a-MoO3 surface (4.1 OH nm⁻²) representing the native oxide of molybdenum, reaction [C6H6N]* + Ru(EtCp)2 → EtCp* + [C6H6N]Ru(EtCp) (Ru(EtCp)2 = bis(ethylcyclopentadienyl)ruthenium) at a full inhibitor layer of aniline (bound by aniline + OH* → C6H6N* + H2O; 2.7 per nm²), 1.46 nm² periodic slab, gas held at 10 Pa by transition-state theory on optB88-vdW//r²SCAN+rVV10 (remark: not checked against measurements; a structure isn't fully relaxed; from a constrained structure, not a true saddle; one patch of a glass that a learned potential made; with estimated vibrations) → log10 k_fwd (k_fwd in s⁻¹, adsorbed reactant) at 250 °C -7.6
Si(100)(2×1) saturated with one NH2/H pair per dimer (all NH2 on one side of the row), reaction Ru(tmm)(CO)3 → Ru(tmm)(CO)2* + CO (Ru(tmm)(CO)3 = tricarbonyl(trimethylenemethane)ruthenium) at a full inhibitor layer of butanethiol (bound by BuSH + NH2* → C4H9S* + NH3; 3.4 per nm²), less one molecule per cell,, 1.18 nm² periodic slab, gas held at 10 Pa by transition-state theory on optB88-vdW//r²SCAN+rVV10 (remark: not checked against measurements; an unconfirmed saddle; with estimated vibrations) → log10 k_fwd (k_fwd in s⁻¹, adsorbed reactant) at 250 °C -3.3